According to RPBE on rescaled rev-vdW-DF2 geometries, Mg substituting for one Sc atom at a depth of 4.8 Å in Sc-terminated ScSi(010) (in the c < a < b setting) (remark: the same calculation in rev-vdW-DF2 missed its lab check on pure metals; run without spin, though it may be magnetic) has a formation energy of substitutional Mg on the Sc site (referenced to the elemental solids) of 1.66 eV.
According to BEEF-vdW on rescaled rev-vdW-DF2 geometries, H substituting for one Rh atom at a depth of 1.8 Å in Rh(100) (H in a side position in the vacancy, including vacancy formation) (remark: the same calculation in rev-vdW-DF2 missed its lab check on pure metals) has a substitution energy of H for Rh, H from gaseous ½ H2, Rh returned to solid Rh of 1.24 eV and a segregation energy relative to the equivalent site 3.7 Å below the surface (negative if this site is favored) of -0.67 eV.
At the RPBE on rescaled rev-vdW-DF2 geometries level, Br_Ti in TiSi2(131) (C54 phase, Si/Ti termination, site depth 4.6 Å) (indexed with a < b < c, Br off-site after relaxation) (remark: the same calculation in rev-vdW-DF2 missed its lab check on pure metals; a host atom moved far off its site; metastable, as a structure with a displaced host atom lies lower) shows a Br-for-Ti substitutional energy with μ(Br) = E(HBr, gas) − ½E(H2, gas) and μ(Ti) = E(solid Ti) per atom of 5.86 eV.
According to RPBE on rescaled rev-vdW-DF2 geometries, the tetragonal MoSi2(110) surface (Mo/Si-terminated) containing one Ti-on-Mo point defect 0.1 Å deep (remark: the same calculation in rev-vdW-DF2 missed its lab check on pure metals) has a formation energy of substitutional Ti on the Mo site (referenced to the elemental solids) of -0.38 eV and a segregation energy relative to the equivalent site 4.6 Å below the surface (negative if this site is favored) of -0.74 eV.
According to DFT-r2SCAN, Ag-for-Zr substitution in amorphous ZrB2 (averaged over sites) (remark: not checked against measurements; a learned potential made the glass) has a site-substitution energy against elemental bulk Ag and Zr of 3.15 eV.
At the r2SCAN+rVV10 on rescaled rev-vdW-DF2 geometries level, Nb substituting for one Ru atom at a depth of 0.7 Å in Ru(10-10) (remark: the same calculation in rev-vdW-DF2 missed its lab check on pure metals) shows a formation energy of substitutional Nb on the Ru site (referenced to the elemental solids) of -1.16 eV and a segregation energy relative to the equivalent site 4.6 Å below the surface (negative if this site is favored) of -0.51 eV.
According to BEEF-vdW on rescaled rev-vdW-DF2 geometries, Ir substituting for one Pd atom at a depth of 3.9 Å in Pd(100) (remark: the same calculation in rev-vdW-DF2 missed its lab check on pure metals) has a formation energy of substitutional Ir on the Pd site (referenced to the elemental solids) of 0.43 eV.
According to PBEsol on r2SCAN geometries, Nb-for-W substitution in amorphous Ru46W28N26 (averaged over sites) (remark: not checked against measurements; a learned potential made the glass; only 2 sites gave a value) has a site-substitution energy against elemental bulk Nb and W of -1.14 eV.
At the rev-vdW-DF2 level, Ru in place of one Al atom 2.1 Å below the Al/Ru-terminated RuAl(110) surface (remark: this method missed its lab check on pure metals; magnetic, but relaxed without spin) shows a formation energy of substitutional Ru on the Al site (referenced to the elemental solids) of 2.17 eV.
According to rev-vdW-DF2, Rh substituting for one Mo atom in the first layer of the Mo(100) surface (remark: this method missed its lab check on pure metals) has a formation energy of substitutional Rh on the Mo site (referenced to the elemental solids) of -1.14 eV and a segregation energy relative to the equivalent site 4.6 Å below the surface (negative if this site is favored) of -1.48 eV.
According to RPBE on rescaled rev-vdW-DF2 geometries, Zr_Ta defect at a depth of 3.7 Å in N-terminated ε-TaN(10-11) (remark: the same calculation in rev-vdW-DF2 missed its lab check on pure metals) has a formation energy of substitutional Zr on the Ta site (referenced to the elemental solids) of -1.08 eV.
According to r2SCAN+rVV10 on rescaled rev-vdW-DF2 geometries, the Si/Ti-terminated (0001) face of Ti5Si3 with one nickel atom substituted at a top-layer silicon site (remark: the same calculation in rev-vdW-DF2 missed its lab check on pure metals; the slab may have a lower magnetic state) has a substitution energy E_sub (Ni from FM bulk Ni, Si to bulk Si) of 1.73 eV and a segregation energy relative to the equivalent site 5.1 Å below the surface (negative if this site is favored) of -0.04 eV.
According to r2SCAN+rVV10 on rescaled rev-vdW-DF2 geometries, Ga in place of one Si atom 3.3 Å below the Ni/Si-terminated NiSi(010) surface (axes b < a < c) (remark: the same calculation in rev-vdW-DF2 missed its lab check on pure metals) has an energy change on replacing one silicon atom with gallium drawn from gaseous GaH3 less 3/2 H2, the removed atom going to solid silicon of -1.32 eV and a segregation energy relative to the equivalent site 5.0 Å below the surface (negative if this site is favored) of -0.04 eV.
According to BEEF-vdW on rescaled rev-vdW-DF2 geometries, one W atom filling a single Ti vacancy 3.1 Å beneath the Si/Ti-terminated (210) facet of TiSi (axes labelled so that b < c < a) (remark: the same calculation in rev-vdW-DF2 missed its lab check on pure metals) has a formation energy of substitutional W on the Ti site (referenced to the elemental solids) of 1.19 eV and a segregation energy relative to the equivalent site 5.1 Å below the surface (negative if this site is favored) of -0.12 eV.
At the DFT-r2SCAN level, P on Ta's site in amorphous TaC (mean over sites) (remark: not checked against measurements; a learned potential made the glass) shows a site-substitution energy against elemental bulk P and Ta of 3.11 eV.
At the BEEF-vdW on rescaled rev-vdW-DF2 geometries level, H substituting for one Pt atom in the first layer of the Pt(111) surface (H in a side position in the vacancy, including vacancy formation) (remark: the same calculation in rev-vdW-DF2 missed its lab check on pure metals) shows a substitution energy of H for Pt, H from gaseous ½ H2, Pt returned to solid Pt of 0.53 eV and a segregation energy relative to the equivalent site 4.6 Å below the surface (negative if this site is favored) of -0.24 eV.
According to BEEF-vdW on rescaled rev-vdW-DF2 geometries, one niobium atom incorporated in delta-phase Ni2Si at the silicon lattice site 3.1 Å below the (100) surface terminated by nickel (b < a < c setting) (remark: the same calculation in rev-vdW-DF2 missed its lab check on pure metals; the clean slab may be magnetic) has a formation energy of substitutional Nb on the Si site (referenced to the elemental solids) of 1.78 eV.
At the r2SCAN+rVV10 on rescaled rev-vdW-DF2 geometries level, As in place of one Al atom 2.9 Å below the Al-terminated NiAl(100) surface (remark: the same calculation in rev-vdW-DF2 missed its lab check on pure metals; the clean slab may be magnetic) shows an energy change on replacing one aluminum atom with arsenic drawn from gaseous AsH3 less 3/2 H2, the removed atom going to solid aluminum of 1.29 eV.
At the PBEsol on r2SCAN geometries level, Y-for-Ru substitution in amorphous Ru70Ta30 (averaged over sites) (remark: not checked against measurements; a learned potential made the glass) shows a site-substitution energy against elemental bulk Y and Ru of 0.81 eV.
At the rev-vdW-DF2 level, substitutional Pd at a top-layer Al site of the Al-terminated θ-CuAl2(001) surface (relaxed Pd position: off-site) (remark: this method missed its lab check on pure metals) shows a formation energy of substitutional Pd on the Al site (referenced to the elemental solids) of -0.74 eV and a segregation energy relative to the equivalent site 4.7 Å below the surface (negative if this site is favored) of 0.06 eV.
At the PBEsol on r2SCAN geometries level, Y-for-W substitution in amorphous W64B20N16 (averaged over sites) (remark: not checked against measurements; a learned potential made the glass) shows a site-substitution energy against elemental bulk Y and W of 0.60 eV.
At the DFT-r2SCAN level, Y-for-Nb substitution in amorphous Ni60Nb40 (averaged over sites) (remark: not checked against measurements; a learned potential made the glass; only 2 sites gave a value) shows a site-substitution energy against elemental bulk Y and Nb of 0.40 eV.
According to r2SCAN+rVV10 on rescaled rev-vdW-DF2 geometries, Sc substituting for one W atom in the first layer of the W(100) surface (remark: the same calculation in rev-vdW-DF2 missed its lab check on pure metals) has a formation energy of substitutional Sc on the W site (referenced to the elemental solids) of -2.18 eV and a segregation energy relative to the equivalent site 4.6 Å below the surface (negative if this site is favored) of -2.99 eV.
At the PBEsol on r2SCAN geometries level, Pd on Ni's site in amorphous Ni50Ta50 (mean over sites) (remark: not checked against measurements; a learned potential made the glass; only 2 sites gave a value) shows a site-substitution energy against elemental bulk Pd and Ni of 0.17 eV.